According to r2SCAN+D4, tetragonal thorium nitride iodide (ThNI) (No. 129) has a magnetization M of 0.0 μ_B/atom.